{"compound": "HgZn2Te3", "space_group": "Cm", "system": "neutral Hg vacancy (site 1 of 2), 36-atom cell", "method": "r2SCAN+D4", "remark": "doubtful", "total spin magnetic moment of the cell [Bohr magnetons]": 0.140, "largest local magnetic moment (spin contribution) [Bohr magnetons]": 0.032}
{"compound": "CsICl6", "space_group": "#166", "system": "sulfur-on-chlorine substitution (S_{Cl}), 1 of 24 replaced", "method": "PBEsol", "total spin magnetic moment of the cell [Bohr magnetons]": 1, "largest local magnetic moment (spin contribution) [Bohr magnetons]": 0.643}
{"compound": "ramsdellite-type TiO2", "system": "tungsten-on-titanium substitution (W_{Ti}), 1 of 8 replaced", "method": "SOGGA11", "remark": "doubtful: the moment doesn't fit the electron count, so bands are partly filled on this k-mesh", "total spin magnetic moment of the cell [Bohr magnetons]": 1.519, "largest local magnetic moment (spin contribution) [Bohr magnetons]": 0.355}
{"compound": "MoPO4", "space_group": "#63", "system": "manganese-on-molybdenum substitution (Mn_{Mo}), 1 of 8 replaced", "method": "r²SCAN", "remark": "not the ground state", "total spin magnetic moment of the cell [Bohr magnetons]": 25, "largest local magnetic moment (spin contribution) [Bohr magnetons]": 4.293}
{"compound": "Nb2MoO8", "space_group": "#1", "system": "zirconium-on-niobium substitution (Zr_{Nb}) (site 2 of 2), 1 of 6 replaced", "method": "RS-DDH", "remark": "doubtful", "total spin magnetic moment of the cell [Bohr magnetons]": 0.500, "largest local magnetic moment (spin contribution) [Bohr magnetons]": 0.212}
{"compound": "PdCuGaO4", "space_group": "#74", "system": "cobalt-on-palladium substitution (Co_{Pd}), 1 of 4 replaced", "method": "r2SCAN+rVV10", "total spin magnetic moment of the cell [Bohr magnetons]": 1, "largest local magnetic moment (spin contribution) [Bohr magnetons]": 0.312}
{"compound": "Na4MoN2O2", "space_group": "#2", "system": "chlorine-on-oxygen substitution (Cl_{O}) (4-fold site), 1 of 8 replaced", "method": "EV93", "total spin magnetic moment of the cell [Bohr magnetons]": 1, "largest local magnetic moment (spin contribution) [Bohr magnetons]": 0.595}
{"compound": "AgAlS2", "space_group": "P3m1", "system": "Co substituting for Ag, 1 in 9", "method": "r²SCAN", "total spin magnetic moment of the cell [Bohr magnetons]": 2, "largest local magnetic moment (spin contribution) [Bohr magnetons]": 1.853}